First-principles data

compound  symmetry  case  method  result
KAlSbH  R3m  -2% biaxial strain in the (0001) plane  PET-OMat-S (machine-learned potential)  energy relative to the unstrained cell 5.361 meV/atom; mean in-plane stress, positive in tension -1.594 GPa
BaAuGa3  I4mm  -  r2SCAN+rVV10  energy of formation -0.59 eV/atom